Computed values

Fe2Mn in Cmmm, #65, (010) slab, 6.0 Å film
functional: PET-OMat-S (machine-learned potential)
surface energy γ: 2.49 J/m^2